Computed values

an N vacancy near the interface of Si3N4 on the polar faces of Al0.25Ga0.75N, 0.8 Å into the Al0.25Ga0.75N from interface 2, the N face, (000-1), of Al0.25Ga0.75N against Si3N4, at a site bonded to 3 Ga + 1 Si; TASK (remark: one site in one model; one charge is only metastable; the same calculation in HSE06 missed its lab check); ε(+2/+1) − E_VBM, Al0.25Ga0.75N -0.10 eV; ε(-1/-2) − E_VBM, Al0.25Ga0.75N 3.91 eV
H_i near the Al2O3/Al0.25Ga0.75N(0001) interface, 3.8 Å from interface 1 into the amorphous Al2O3 layer, Ga-polar Al0.25Ga0.75N(0001) in contact with a-Al2O3, +1 charge state bonded to 1 O, -1 charge state bonded to 2 Al; DFT-r2SCAN (remark: one site in one model; its depth differs with its charge; the same calculation in HSE06 missed its lab check); ε(+1/-1) − E_VBM, Al0.25Ga0.75N 2.39 eV